Calculated properties

CdZn4S2Se3 (space group R3m) (-1.2% biaxial strain in the (0001) plane) was studied in r²SCAN, where its conduction-band effective mass equals 0.15 m_0. gamma-selenious anhydride (space group Pmc2$_1$) (-2% (001) biaxial strain) was studied in r2SCAN+D3(BJ) (remark: doubtful), where its conduction-band effective mass equals 1.63 m_0. In7Te10 (space group R32) was studied in GGA-PBEsol, where its conduction-band effective mass equals 0.12 m_0. Within r²SCAN, C$_2$KO$_2$Rb (space group Cmcm) (uniaxial ε_[010] = +3%, ε$_⊥$ = 0) is found to have a conduction-band effective mass of 0.65 m_0. Al$_4$As$_4$SZn (space group R3m) (-2.4% (0001) biaxial strain) was studied in r²SCAN, where its conduction-band effective mass equals 0.33 m_0. the beryllium magnesium mercury selenide BeMgHgSe$_3$ (space group Cm) was studied in TM, where its conduction-band effective mass equals 0.17 m_0. Within GLLB-SC, As$_2$GaInORb$_2$ (space group Cm) (at 3 gigapascals) is found to have a conduction-band effective mass of 0.31 m_0. BiNaSTe (space group R3m) was studied in WC, where its conduction-band effective mass equals 0.16 m_0. Ca4Mg2As2BiSb (space group Cm) was studied in GLLB-SC, where its conduction-band effective mass equals 0.35 m_0. Within HSE, In3NbO7 (space group C2221) is found to have a conduction-band effective mass of 0.29 m_0. Ge$_4$P$_4$Ru (space group P1) (uniaxial strain ∥ [100]: -1.5%) was studied in GGA-PBEsol, where its conduction-band effective mass equals 0.22 m_0. Within MS-PBEl, the magnesium tin iodide MgSn$_2$I$_6$ (space group C2/m) (lattice fixed to that of MgGe$_2$I$_6$) is found to have a conduction-band effective mass of 0.52 m_0. Within r2SCAN+D3(BJ)-ATM, C$_2$N$_2$O$_6$S$_2$ (space group C2/c) (at 6 gigapascals) is found to have a conduction-band effective mass of 2.75 m_0. LiNbO3-type magnesium titanium trioxide (+2% equibiaxial strain in (0001), other strain components zero) was studied in HSE (remark: doubtful), where its conduction-band effective mass equals 1.82 m_0. Within optB88-vdW, CsBaHgBi (space group F-43m) (on the lattice of RbBaHgBi) is found to have a conduction-band effective mass of 0.15 m_0. CdSn3O4 (space group I4mm) was studied in DFT-LDA, where its conduction-band effective mass equals 0.66 m_0.